Calculated properties

1. amorphous MgSiO3, reaction Si-O + H2O → Si-OH + H-O of one molecule with one Si-O bond, at one 1.55 Å bond picked for a low transition state, with the attacked Si bonded to 4 O, and the leaving O to 1 Si and 1 Mg at an angle of 151° to the bond, in the product: r²SCAN+rVV10 (remark: a learned potential made the glass; other bonds change too; the attacked bond doesn't fully break) d(Si–O) between the attacked and leaving atoms 1.70 Å, Si(attacked)–O(molecule) distance 1.78 Å, d(O_molecule–H_transferred) 2.63 Å, r(leaving O···transferred H) 0.98 Å
2. a-SiO2 with OH:Si = 1:6 (Si36O75H6 cell), reaction Si-O + NH3 → Si-NH2 + H-O of one molecule with one Si-O bond, at one 1.61 Å bond picked as typical, with the attacked Si bonded to 4 O, and the leaving O to 2 Si at an angle of 156° to the bond, with the molecule beside it, before it reacts: r²SCAN+rVV10 (remark: the glass is a bond-switching model) d(Si–O) between the attacked and leaving atoms 1.61 Å, Si(attacked)–N(molecule) distance 4.13 Å, d(N_molecule–H_transferred) 1.02 Å, r(leaving O···transferred H) 4.10 Å
3. organosilicate glass (SiCOH) with two methyl groups to three Si (modelled as Si27C18O45H54), reaction Si-O + HBr → Si-Br + H-O of one molecule with one Si-O bond, at one 1.64 Å bond picked for a low product, with the attacked Si bonded to 3 O and 1 C, and the leaving O to 2 Si at an angle of 134° to the bond, in the product: r²SCAN+rVV10 (remark: the glass is a bond-switching model) d(Si–O) between the attacked and leaving atoms 4.09 Å, Si(attacked)–Br(molecule) distance 2.26 Å, d(Br_molecule–H_transferred) 2.67 Å, r(leaving O···transferred H) 0.97 Å
4. Si2N2O glass, reaction Si-O + NH3 → Si-NH2 + H-O of one molecule with one Si-O bond, at one 1.63 Å bond picked for a low transition state, with the attacked Si bonded to 3 O and 1 N, and the leaving O to 2 Si at an angle of 122° to the bond, with the molecule beside it, before it reacts: r²SCAN+rVV10 (remark: a learned potential made the glass) d(Si–O) between the attacked and leaving atoms 1.69 Å, Si(attacked)–N(molecule) distance 1.94 Å, d(N_molecule–H_transferred) 1.02 Å, r(leaving O···transferred H) 2.39 Å
5. amorphous organosilicate dielectric (SiCOH) averaging 0.33 methyl groups per silicon atom (simulated as Si30C10O55H30), reaction Si-O + HF → Si-F + H-O of one molecule with one Si-O bond, at one 1.63 Å bond picked for a low product, with the attacked Si bonded to 3 O and 1 C, and the leaving O to 2 Si at an angle of 151° to the bond, with the molecule beside it, before it reacts: r²SCAN+rVV10 (remark: the glass is a bond-switching model) d(Si–O) between the attacked and leaving atoms 1.63 Å, Si(attacked)–F(molecule) distance 2.77 Å, d(F_molecule–H_transferred) 0.96 Å, r(leaving O···transferred H) 2.79 Å
6. amorphous SiOCN with 11% H (modelled as Si40O40N18C10H14), reaction Si-O + H2 → Si-H + H-O of one molecule with one Si-O bond, at one 1.62 Å bond picked as typical, with the attacked Si bonded to 3 O and 1 N, and the leaving O to 2 Si at an angle of 120° to the bond, in the product: r²SCAN+rVV10 (remark: the glass is a bond-switching model; the attacked bond doesn't fully break) d(Si–O) between the attacked and leaving atoms 2.04 Å, separation between the Si under attack and the incoming molecule's attacking H 1.44 Å, d(H_attacking–H_transferred) 3.96 Å, r(leaving O···transferred H) 0.98 Å
7. organosilicate glass (SiCOH) with one methyl group to each Si (modelled as Si22C22O33H66), reaction Si-O + H2 → Si-H + H-O of one molecule with one Si-O bond, at one 1.63 Å bond picked for a low product, with the attacked Si bonded to 3 O and 1 C, and the leaving O to 2 Si at an angle of 135° to the bond, in the product: r²SCAN+rVV10 (remark: the glass is a bond-switching model) d(Si–O) between the attacked and leaving atoms 3.66 Å, separation between the Si under attack and the incoming molecule's attacking H 1.48 Å, d(H_attacking–H_transferred) 3.01 Å, r(leaving O···transferred H) 0.97 Å
8. fluorinated silicate glass (SiOF) containing 7 at.% F (Si36F8O68 cell), reaction Si-O + H2 → Si-H + H-O of one molecule with one Si-O bond, at one 1.62 Å bond picked as typical, with the attacked Si bonded to 4 O, and the leaving O to 2 Si at an angle of 128° to the bond, with the molecule beside it, before it reacts: r²SCAN+rVV10 (remark: the glass is a bond-switching model) d(Si–O) between the attacked and leaving atoms 1.62 Å, separation between the Si under attack and the incoming molecule's attacking H 4.31 Å, d(H_attacking–H_transferred) 0.75 Å, r(leaving O···transferred H) 3.32 Å